Simulation summary

| Compound | Symmetry | Functional | Lowest q = 0 optical phonon frequency ν_opt (minus sign if imaginary) [cm-1] |
|---|---|---|---|
| O5SnW | No. 5 | PET-OMat-S+D3(BJ) (machine-learned potential) | 96.02 |
| GeBi2Se2Te2 | Imm2 | SevenNet-l3i5 (machine-learned potential) | -102.9 |